First-principles data

At the r2SCAN level, NaCo2B2 [I4/mmm, No. 139] shows a theoretical density of 4.26 g/cc, a ΔE vs. competing phases of 241 meV atom⁻¹, an atomisation energy per atom of 4.57 eV/atom and a total DOS at the Fermi energy of 0.38 per eV per atom.
At the r2SCAN+rVV10 level, ThC7 [P-3m1, No. 164] (without spin polarization) shows a theoretical density of 5.59 g/cc, an atomisation energy per atom of 7.60 eV/atom and a total DOS at the Fermi energy of 0.152 per eV per atom.
According to r2SCAN, V6O13 [Cm, No. 8] has a theoretical density of 3.87 g/cc, a ΔE vs. competing phases of 34 meV atom⁻¹, an atomisation energy per atom of 5.98 eV/atom and a total DOS at the Fermi energy of 0.23 per eV per atom. As measured, V6O13 (C2/m) has a density of 3.91 g/cm³.
At the r2SCAN+U level, NaNi2SbO6 [P312] shows a theoretical density of 4.69 g/cc and a ΔE vs. competing phases of 74 meV atom⁻¹.
According to PBE, AgSbO3 [Fd-3m] has a theoretical density of 6.50 g/cc, a ΔE vs. competing phases of 7 meV atom⁻¹ and an atomisation energy per atom of 3.86 eV/atom.
At the r2SCAN+rVV10 level, Rb2K2PtH4 [I4/mmm, No. 139] shows a theoretical density of 3.67 g/cc, a ΔE vs. competing phases of 43 meV atom⁻¹ and an atomisation energy per atom of 2.43 eV/atom.
At the r2SCAN level, HfCu2Si2 [I4/mmm, No. 139] (without spin polarization) shows a theoretical density of 8.57 g/cc, an atomisation energy per atom of 5.09 eV/atom and a total DOS at the Fermi energy of 0.209 per eV per atom.
According to r2SCAN, LaRhAs [I4_1md, No. 109] has a theoretical density of 7.96 g/cc, a ΔE vs. competing phases of -4 meV atom⁻¹, an atomisation energy per atom of 5.36 eV/atom and a total DOS at the Fermi energy of 0.51 per eV per atom.
According to r2SCAN, KAl2F7 [I4/mmm, No. 139] has a theoretical density of 3.56 g/cc, a ΔE vs. competing phases of 222 meV atom⁻¹ and an atomisation energy per atom of 4.94 eV/atom.
At the r2SCAN+rVV10 level, Tl2Hf3Se4Br6 [P-3, No. 147] shows a theoretical density of 6.59 g/cc, a ΔE vs. competing phases of 7 meV atom⁻¹ and an atomisation energy per atom of 4.39 eV/atom.
At the r2SCAN+rVV10 level, Bi6Cd3Te2Cl8 [C2/m, No. 12] (without spin polarization) shows a theoretical density of 6.20 g/cc and an atomisation energy per atom of 2.69 eV/atom.
At the r2SCAN+U level, K2FeP2O7 [P-42_1m, No. 113] shows a theoretical density of 2.82 g/cc.